Computed values

When CH3CHCH(ads) → CH3CCH(ads) + H(ads) on the Rh(100) surface is calculated with RPBE//rev-vdW-DF2, the reaction barrier measured from the adsorbed reactant is 0.10 eV.

When the reaction Si(CH3)(CHCH2)* → SiCHCH2* + CH3* on Al/Cu-terminated θ-CuAl2(101) is calculated with optB88-vdW//rev-vdW-DF2 (remark: the same calculation in rev-vdW-DF2 missed its lab check; the surface itself rearranges), the reaction barrier measured from the adsorbed reactant is 1.19 eV.

When the reaction Mo(CH2CHCHCH2)3* → Mo(CH2CHCHCH2)2(CH2CHCCH2)* + H* on Mo(110) precovered with 9.1 CO per nm² (1.75 nm² cell) is calculated with rev-vdW-DF2 (remark: this method missed its lab check on clean surfaces' barriers; the program warned about an electronic state; includes a transfer of charge that depends on the cell, and is probably overstated), the reaction barrier measured from the adsorbed reactant is 1.14 eV.

We ran RPBE//rev-vdW-DF2 on MoCl5(a) → MoCl4(a) + Cl(a) on Si-terminated Mo3Si(110) predosed to a coverage of 17.7 Mo atoms/nm² (slab cell with a surface area of 1.35 nm²) (remark: an adsorbed state may be short-lived; it may split as it lands; a reactant or product has no intact minimum; further bonds break past the saddle) and found that its reaction barrier measured from the adsorbed reactant is 0.04 eV.

When the decomposition of surface-bound Al(CH2CHCH2)(C2H5) to surface-bound Al(C2H5) and CH2CHCH2 on aluminum-terminated NiAl(100) is calculated with r²SCAN+rVV10//rev-vdW-DF2 (remark: the same calculation in rev-vdW-DF2 missed its lab check), the reaction barrier measured from the adsorbed reactant is 0.28 eV.

When the decomposition of surface-bound CH3CH2OH to surface-bound CH3CHOH and H on Ru(0001) with 4.9 coadsorbed C2H5 per nm² (slab cell with a surface area of 1.02 nm²) is calculated with RPBE//rev-vdW-DF2 (remark: the layer has a lower arrangement that the search missed; the barrier may be too high, as the path starts above the reactants' lowest state; the search may have missed a lower arrangement of the layer; the reactant is unbound in this method, so this means little), the reaction barrier measured from the adsorbed reactant is 1.44 eV.

We ran rev-vdW-DF2 on Hf(NH2)(HF)F2* dissociation into Hf(NH2)F2* and HF* on the Hf/N-terminated HfN(100) surface (remark: this method missed its lab check; freeing the products takes more than this barrier; a reactant or product has no intact minimum) and found that its reaction barrier measured from the adsorbed reactant is 0.01 eV.

We ran r²SCAN+rVV10//rev-vdW-DF2 on the surface dissociation step CH3OH* + * → CH2OH* + H* on Al/Ru-terminated RuAl(110) (remark: the same calculation in rev-vdW-DF2 missed its lab check; the slab's lower magnetic state isn't used) and found that its reaction barrier measured from the adsorbed reactant is 0.62 eV and its TS energy vs. gas-phase reactant is -0.20 eV.

When the decomposition of surface-bound CH2CC to surface-bound CH2 and C2 on aluminum-terminated Ni2Al3(10-11) is calculated with optB88-vdW//rev-vdW-DF2 (remark: the same calculation in rev-vdW-DF2 missed its lab check), the reaction barrier measured from the adsorbed reactant is 1.22 eV.

We ran rev-vdW-DF2 on the reaction CuO(iPr-amd)* → CuO* + iPr-amd* on Cu(111) (iPr-amd: N,N'-diisopropylacetamidinate) (remark: this method missed its lab check; the saddle has no imaginary mode on a rigid slab) and found that its reaction barrier measured from the adsorbed reactant is 0.88 eV.

We ran RPBE//rev-vdW-DF2 on Si3H8(ads) → SiH3SiH2SiH2(ads) + H(ads) on Si-terminated CoSi2(111) at a Cp precoverage of 4.0 nm⁻² (slab cell with a surface area of 1.49 nm²) (remark: the layer has a lower arrangement that the search missed; the reactant is unbound in this method, so this means little) and found that its reaction barrier measured from the adsorbed reactant is 2.01 eV.

We ran optB88-vdW//rev-vdW-DF2 on AlH(CH3)2* dissociation to Al(CH3)2* and H* on the Al/Rh-terminated RhAl(110) surface at a preadsorbed CH3 coverage of 7.9 nm⁻² (slab cell with a surface area of 1.01 nm²) (remark: the same calculation in rev-vdW-DF2 missed its lab check on clean surfaces' barriers; the surface itself rearranges; the layer rearranges into a higher form than its reference, and a lower one may exist) and found that its reaction barrier measured from the adsorbed reactant is 0.28 eV and its Ea,rev (from separately adsorbed products) is 0.35 eV.

We ran optB88-vdW//rev-vdW-DF2 on the reaction SiCl* → Cl* + Si* on Si-terminated TaSi2(10-12) precovered with 11.8 Si per nm² (slab cell with a surface area of 1.53 nm²) (remark: the same calculation in rev-vdW-DF2 missed its lab check on clean surfaces' barriers; the surface itself rearranges; the layer rearranges into a higher form than its reference, and a lower one may exist) and found that its reaction barrier measured from the adsorbed reactant is 0.83 eV, its Ea,rev (from separately adsorbed products) is 1.10 eV and its ΔETS relative to the clean surface (gas-phase reference for both) is 0.22 eV.

We ran optB88-vdW//rev-vdW-DF2 on the reaction Ti(N(CH3)2)3(Cp)* → Ti(N(CH3)2)2(Cp)* + N(CH3)2* on Si-terminated C54-TiSi2(111) precovered with 3.3 N(CH3)2 per nm² (slab cell with a surface area of 1.82 nm²) (remark: the same calculation in rev-vdW-DF2 missed its lab check on clean surfaces' barriers) and found that its reaction barrier measured from the adsorbed reactant is 1.79 eV and its TS energy vs. gas-phase reactant is 0.83 eV.

We ran RPBE//rev-vdW-DF2 on the surface step Ir(acac)3* → Ir(CH3C(O)CC(CH3)O)(acac)2* + H* on a slab of Ir(211) carrying 2.2 preadsorbed Si atoms per nm² (1.82 nm² cell, acac: acetylacetonate) (remark: the barrier may be far too high, as the path may not begin at the reactant's lowest pose; the reactant is unbound in this method, so this means little) and found that its reaction barrier measured from the adsorbed reactant is 1.08 eV.

When the reaction Ti(CH3)Cl3* → Ti(CH3)Cl2* + Cl* on Al-terminated γ-TiAl(110) precovered with 8.8 Cl per nm² (slab cell with a surface area of 1.37 nm²) is calculated with RPBE//rev-vdW-DF2 (remark: the surface itself rearranges; the layer rearranges into a lower form than its reference; an adsorbed state may be short-lived; counts from the reactant's rearranged layer; the top may be too high, as its layer is in a higher form than the reactant's; the search may have missed a lower arrangement of the layer; may include a further rebuilding of the surface; the layer is metastable; only an estimate, as no saddle converged; the reactant is unbound in this method, so this means little), the reaction barrier measured from the adsorbed reactant is 4.50 eV.

We ran RPBE//rev-vdW-DF2 on the reaction Ni(iPr-amd)2* → Ni(CH3CH(CH3)NC(CH2)NCH(CH3)CH3)(iPr-amd)* + H* on Ni/Si-terminated NiSi(111) precovered with 0.6 iPr-amd per nm² (1.54 nm² cell, iPr-amd: N,N'-diisopropylacetamidinate) (remark: the surface itself rearranges; the reactant is unbound in this method, so this means little) and found that its reaction barrier measured from the adsorbed reactant is 1.38 eV.

We ran optB88-vdW//rev-vdW-DF2 on the reaction ZrCp2Cl2* → ZrCp2Cl* + Cl* on Si-terminated ZrSi2(021) (axes c < a < b) (remark: the same calculation in rev-vdW-DF2 missed its lab check; DFT didn't follow the whole path) and found that its reaction barrier measured from the adsorbed reactant is 0.33 eV and its TS energy vs. gas-phase reactant is -0.88 eV.

When the reaction Al(N(CH3)2)2(CH3O)* → Al(N(CH3)2)2* + CH3O* on Al-terminated D023-ZrAl3(110) is calculated with r²SCAN+rVV10//rev-vdW-DF2 (remark: the same calculation in rev-vdW-DF2 missed its lab check), the reaction barrier measured from the adsorbed reactant is 0.86 eV and the TS energy vs. gas-phase reactant is -2.80 eV.

When the dissociation of adsorbed Cp into adsorbed cyclo[CCHCHCHCH] and an adsorbed H atom on the Si-terminated Mo5Si3(110) surface is calculated with rev-vdW-DF2 (remark: this method missed its lab check), the reaction barrier measured from the adsorbed reactant is 0.71 eV.

We ran rev-vdW-DF2 on the elementary step Si2Cl6* → SiCl2SiCl3* + Cl* on the Si termination of tetragonal MoSi2(112) at 4.8 nm⁻² Br precoverage (slab cell with a surface area of 1.24 nm²) (remark: this method missed its lab check on clean surfaces' barriers; the surface itself rearranges; the layer rearranges into a higher form than its reference, and a lower one may exist; the saddle is mainly another motion than the bond's breaking) and found that its reaction barrier measured from the adsorbed reactant is 1.62 eV and its TS energy vs. gas-phase reactant is 1.24 eV.

When the dissociation of adsorbed AlH(CH3)2 into adsorbed Al(CH3)2 and H on Al/Co-terminated CoAl(110) with 6.6 preadsorbed Cl atoms per nm² (slab cell with a surface area of 0.91 nm²) is calculated with RPBE//rev-vdW-DF2, the reaction barrier measured from the adsorbed reactant is 0.24 eV, the Ea,rev (from separately adsorbed products) is 0.89 eV and the TS energy vs. gas-phase reactant is -0.66 eV.

When dissociation of adsorbed HI into H and I on the mixed Co/Si-terminated (100) surface of CoSi at a precoverage of 6.0 I per nm² (slab cell with a surface area of 1.17 nm²) is calculated with RPBE//rev-vdW-DF2 (remark: the reactant is unbound in this method, so this means little), the reaction barrier measured from the adsorbed reactant is 1.13 eV.